{"formula": "tetragonal Cl1 Fe1 O3 Sr2", "sg": "P4/nmm, tetragonal", "case": "spin polarisation off", "xc": "DFT (PBE)", "remark": "doubtful: it includes the strain energy of another functional's geometry", "ΔE relative to the FM-initialized calculation [meV per Fe atom]": 1165}